Calculated properties

[DD-r²SCAN] sinoite (N2OSi2), O_N defect, spin magnetic moments of 1 and 0 μB in charge states -2 and -3, respectively (remark: one charge is never the lowest (negative U); such values missed their lab check): energy released on relaxing charge state -2 from the equilibrium geometry of charge state -3 to its own = 1.89 eV, energy released on relaxing charge state -3 from the equilibrium geometry of charge state -2 to its own = 1.41 eV